formula, space group, case, functional, result
cubic LiTaIrAl, No. 216, at p = 4 GPa, Hartree-Fock, calculated band gap 6.4 eV
monoclinic MgCdS2, No. 7, -, r2SCAN, density 3.621 g/cm³; mean distance to the nearest neighbour 2.480 Å; lattice constant a 3.880 Å; lattice constant b 7.351 Å; lattice constant c 7.110 Å; β of the conventional cell 114.7 °